compound  space group  case  theory  remark  result
InGaS3  Cmc21  +1.5% biaxial strain in the (010) plane, other dimensions held  rVV10  without LO-TO splitting  ω_max(Γ) 348 1/cm
tetragonal BaScAs  P4/nmm  -  MACE-MPA-0 (machine-learned potential)  -  volume per atom 34.1 Å^3/atom
tetragonal IrPt  P4/nmm  -  GGA-PBEsol  -  D_calc 22.08 g/cm^3; mean NN distance 2.688 Å; cell parameter a 2.732 Å; c-axis lattice parameter 7.801 Å; ⟨d_NN⟩ (Ir site, 12-fold coordination) 2.711 Å
triclinic In₅GaAs₃PSb₂  P1  +2.4% biaxial strain in the (010) plane, other dimensions held  r²SCAN  -  total energy per atom referenced to zero strain 11.55 meV atom⁻¹; average of the two in-plane principal stresses (tension taken as positive) 2.565 GPa
rhombohedral AuInSe₂  R3m  on the lattice of TlInSe2  r²SCAN  -  N(E) within ~0.2 eV of E_F 0.313 states/eV per atom
trigonal WPtS₃Te  P3m1  -  r2SCAN-L  doubtful: it includes the strain energy of another functional's geometry  heat of formation -0.31 eV atom⁻¹
trigonal Bi₄As₂S₃  P-3m1  -  rVV10  without LO-TO splitting  ω_max(Γ) 227 1/cm
Ca2MgRh2  Immm  -  GGA-PBEsol  -  heat of formation -0.36 eV atom⁻¹